DFT results

* Zr6RhSb2 (P31m), substitutional indium on the antimony site, 1 out of 6: PET-OMat-S (machine-learned potential) substitution energy 1.2 eV
* D024 TiPd3 (P63/mmc), Sn substituting for Ti (site 2 of 2), 1 in 12: hybrid DFT (HSE06) substitution energy 0.3 eV
* Hf2S2SeTe (P1), substitutional nitrogen on the sulfur site (site 2 of 4), 1 out of 8: r2SCAN+D3(BJ)-ATM substitution energy 1.4 eV
* ScPtGa (P-6m2), substitutional magnesium on the scandium site, 1 out of 12: DFT (PBEsol) (remark: doubtful) substitution energy 1.2 eV
* monoclinic Sr2SiO4, substitutional rubidium on the strontium site (8-fold site), 1 out of 8: SCAN+rVV10 (remark: doubtful: it includes the strain energy of another functional's geometry) substitution energy 5.6 eV
* InGeTe (R-3m), substitutional lead on the indium site, 1 out of 8: rev-vdW-DF2 substitution energy 0.9 eV
* alpha′-Ag3In (Pm-3m), Bi substituting for Ag, 1 in 24: rev-vdW-DF2 (remark: doubtful: it includes the strain energy of another functional's geometry) substitution energy 0.7 eV
* tetragonal BaTiO3 (P4mm), substitutional yttrium on the barium site, 1 out of 8: DFT (PBEsol) substitution energy -0.4 eV
* SrB2S4 (Cc), N substituting for S (site 2 of 4), 1 in 24: DFT (PBEsol) substitution energy 1.5 eV
* BaAu3Ge (C2/m), substitutional nickel on the gold site (4-fold site), 1 out of 18: DFT (r2SCAN) substitution energy 0.6 eV
* HfCuSn (I4/mmm), substitutional antimony on the tin site, 1 out of 10: hybrid DFT (HSE06) substitution energy -0.4 eV
* MgCd7Te8 (I-42m), substitutional aluminum on the cadmium site (site 3 of 3), 1 out of 14: r2SCAN+rVV10 (remark: doubtful: it includes the strain energy of another functional's geometry) substitution energy 1.3 eV
* HfRhPtZn (I-4m2), substitutional nickel on the platinum site, 1 out of 8: hybrid DFT (HSE06) substitution energy 1.5 eV
* BaH2Cu3V2O10 (C2/m), substitutional phosphorus on the oxygen site (site 1 of 4), 1 out of 20: DFT (r2SCAN) (remark: not the ground state) substitution energy 4.2 eV
* La3YIn4 (P4/mmm), substitutional zinc on the indium site (8-fold site), 1 out of 16: DFT (PBEsol) substitution energy 0.6 eV
* ScAlN2 (P4mm), substitutional zirconium on the scandium site (site 1 of 3), 1 out of 12: DFT (r2SCAN) substitution energy 0.9 eV